DFT results

the Pt-Ni-Cu compound PtNi$_{2}$Cu (space group P3m1) was studied in DFT (PBEsol), where its energy of formation equals 0.04 eV per atom.
Within DFT (PBEsol), CoPtNi (space group Imm2) is found to have a lattice constant a of 2.622 Å, a lattice constant b of 3.574 Å, a lattice constant c of 7.753 Å, a density of 14.29 g/cm³, a mean distance to the nearest neighbour of 2.532 Å and a mean distance from Ni to its 12 nearest neighbours of 2.576 Å.
Within DFT (PBE), Sn$_{2}$Pb$_{2}$S$_{2}$TeSe (space group Pmm2) (2 + 2 superlattice) is found to have a theoretical band gap of 0.00 eV.
Within WC, the Fe-Pd-Pt compound FePdPt$_{2}$ (space group P4/mmm) is found to have a density of states within about 0.4 eV of the Fermi level of 1.046 states/eV per atom, a spin polarisation near the Fermi level of -40.65 % and a largest spin moment on one atom of 3.253 μB.
HgZnCd$_{2}$S$_{2}$Se$_{2}$ (space group Pm) (1 + 1 superlattice) was studied in PET-OMat-S (machine-learned potential), where its energy of formation equals -0.51 eV per atom.
IrCo2Pt (space group C2/m) was studied in SCAN, where its density of states within about 0.4 eV of the Fermi level equals 0.978 states/eV per atom, its spin polarisation near the Fermi level equals -45.79 % and its largest spin moment on one atom equals 2.067 μB.
A sheet of Sb$_{2}$Se$_{2}$Te (two layers, turned 180°, Se over Te) was studied in HSE06 hybrid DFT, where its theoretical smallest direct gap equals 0.954 eV.
A sheet of WS$_{2}$ (tungsten disulfide) (two layers, turned 180°, S over a hollow) was studied in DFT-LDA, where its ionization potential equals 5.54 eV.
Within DFT (PBE), ZrTiN2 (space group P-6m2) (3 + 3 superlattice) is found to have a density of states within about 0.4 eV of the Fermi level of 0.346 states/eV per atom.
Within r²SCAN+rVV10, a sheet of Bi$_{2}$Te$_{3}$ (bismuth telluride) (two layers, parallel, Te over a deeper Te) is found to have an ionization potential of 5.30 eV.
A sheet of WSeTe was studied in DFT (PBE), where its theoretical band gap equals 1.42 eV.
ordered PdSi$_{0.5}$Ge$_{0.5}$ (space group Pmc2$_{1}$) (1 + 1 superlattice) was studied in r²SCAN+rVV10 (remark: doubtful: it includes the strain energy of another functional's geometry), where its energy of formation equals -0.46 eV per atom.